Ba4O9Sb2 in P63/m; r2SCAN meta-GGA; density: 5.85 g cm⁻³; signed distance to the hull of all other phases (positive above): -21 meV per atom; E_coh per atom: 5.05 eV atom⁻¹
Ni-Ru compound Ni4Ru3 in I4/mmm; r2SCAN meta-GGA; mean atomic volume: 11.9 A^3/atom
Y-Ni-Cu compound Y3Ni2Cu9 in Immm; r2SCAN meta-GGA; difference in adsorption energy (Cl minus OH) at the r2SCAN level: -0.623 eV
lithium magnesium vanadium oxide (LiMg3VO5) in Cm; r2SCAN+U+rVV10; density: 3.86 g cm⁻³; signed distance to the hull of all other phases (positive above): 15 meV per atom
Th-Cu-Ag compound ThCu4Ag in F-43m; r2SCAN meta-GGA; theoretical band-gap energy: 0.00 eV
indium(III) phosphide; r2SCAN+rVV10; E_form: -0.35 eV atom⁻¹; vs experimental value: formation enthalpy = -88.7 kJ/mol, or -0.46 eV/atom (298 K)
BaAl4 in I4/mmm; DFT (PBEsol); E_form: -0.25 eV atom⁻¹; vs experimental value: formation enthalpy = -28 kcal/mol (298 K)
silver cadmium gallium selenide (AgCd2GaSe4) in I-42m; r2SCAN+rVV10; elongation of the Wulff polyhedron: 1; Wulff shape flatness: 1; Wulff area ratio A_{hkl}/A_total for the dominant form: 49 %; Wulff-averaged surface energy: 0.49 J/m2; formation energy E_f of 5 nm NPs: -0.513 eV atom⁻¹; equilibrium crystal shape (ECS) sphericity Ψ: 0.93
GaAlN2 in Pna21; G0W0 with spin-orbit coupling; theoretical band-gap energy: 4.94 eV
Cu2HgSnTe2S2 in C2, (111) surface; r2SCAN meta-GGA; γ_surf: 0.34 J/m2
Mg-Ta-Pt compound MgTaPt6 in Fm-3m; r2SCAN meta-GGA; shear modulus G: 110 GPa; elastic modulus: 288 GPa
CFe2SiSm in Cmcm, (110)-oriented surface; r2SCAN meta-GGA; vacuum work function: 2.74 eV
ytterbium tetraboride in P4/mbm; r2SCAN+rVV10; density: 7.19 g cm⁻³; signed distance to the hull of all other phases (positive above): -82 meV per atom; E_coh per atom: 6.09 eV atom⁻¹; density of states at the Fermi level: 0.47 per eV per atom; vs experimental value: density = 7.31 g/cm³ (tetragonal)
Mg5CdO6 in C2/m, (131) surface; r2SCAN meta-GGA; adsorption energy of H2O at a cation site: -0.69 eV; adsorption energy of NH3 at a cation site: -0.61 eV; H2O adsorption energy minus NH3 adsorption energy on a metal/metalloid cation: -0.08 eV
Fe-Hf-Al compound Fe2HfAl in Fm-3m; r2SCAN meta-GGA; density: 9.16 g cm⁻³; signed distance to the hull of all other phases (positive above): 156 meV per atom; E_coh per atom: 4.99 eV atom⁻¹; density of states at the Fermi level: 0.90 per eV per atom
vanadia in Cmcm; r2SCAN+U; density: 2.92 g cm⁻³; signed distance to the hull of all other phases (positive above): 42 meV per atom; vs experimental value: V2O5 (Pmmn): density = 3.35 g/cm³ (298 K)